Computed values

compound & space group & case & functional & result \\
\hline
BaLuP2O8 & No. 164 & biaxial ε_∥ = +1%, (0001) plane & optB86b-vdW & electronic DOS in a window of about ±0.4 eV centered on the Fermi energy 0.796 states/eV per atom \\
Hf4ZrS8Te2 & No. 12 & 0.5 GPa & vdW-DF & electronic DOS in a window of about ±0.4 eV centered on the Fermi energy 0.179 states/eV per atom \\
NbW3Ni4Ge4 & No. 6 & biaxial ε_∥ = -0.75%, (001) plane & HSE03+SOC & electronic DOS in a window of about ±0.4 eV centered on the Fermi energy 0.327 states/eV per atom \\
Sr3CaAu6Ag2 & No. 22 & - & DFT-LDA & electronic DOS in a window of about ±0.4 eV centered on the Fermi energy 0.342 states/eV per atom \\
HfNbCrN3 & No. 5 & - & r2SCAN meta-GGA & electronic DOS in a window of about ±0.4 eV centered on the Fermi energy 0.406 states/eV per atom; spin polarisation near the Fermi level 21.14 %; largest local spin magnetic moment μ_spin 2.660 Bohr magnetons \\
AgMnTiSe4 & No. 12 & same cell size and shape as AgMnTiS4 & r2SCAN meta-GGA & electronic DOS in a window of about ±0.4 eV centered on the Fermi energy 0.338 states/eV per atom; largest local spin magnetic moment μ_spin 3.648 Bohr magnetons \\
Ta2Sn2S7Se & P3m1 & at 2 GPa & r2SCAN+D3(BJ)-ATM+SOC & electronic DOS in a window of about ±0.4 eV centered on the Fermi energy 0.292 states/eV per atom \\
Cd3Dy & I4/mmm & -2.4% uniaxial strain along [110] & r2SCAN meta-GGA & electronic DOS in a window of about ±0.4 eV centered on the Fermi energy 1.251 states/eV per atom \\